We ran PBEsol on HSE06 geometries on Ni on Ge's site in rutile GeO2 (P42/mnm) (charge -2, spin 1, about D2h symmetry) and found that its net spin on all the Ge atoms is 0.05 electrons, its net spin on all the Ni atoms is 1.55 electrons and its net spin on all the O atoms is 0.40 electrons.

We ran HSE on a substitutional Hg atom (Hg_Ge) in diamond-cubic germanium (expt. lattice, Q = -1, spin state S = 1/2, point symmetry ≈ Cs) (remark: probably depends on the cell's size; sensitive to the k-mesh) and found that its net spin on all the Ge atoms is 0.90 electrons and its net spin on all the Hg atoms is 0.10 electrons.

We ran r2SCAN on HSE06 geometries on the Ge-Hf pair (Ge_Y–Hf_Y) in cubic yttrium oxide (defect charge -1, S = 1/2, Y positions (6 × O, d_avg = 2.28 Å) and (6 × O, d_avg = 2.28 Å), ~C1 point symmetry) and found that its net spin on all the Ge atoms is 0.53 electrons, its net spin on all the Hf atoms is 0.00 electrons, its net spin on all the O atoms is 0.30 electrons and its net spin on all the Y atoms is 0.17 electrons.

We ran HSE on Ir on Si's site in zinc-blende SiGe (F-43m) (an ordered alloy, charge 0, spin 1/2, about C3v symmetry) and found that its net spin on all the Ge atoms is 0.42 electrons, its net spin on all the Ir atoms is 0.31 electrons and its net spin on all the Si atoms is 0.26 electrons.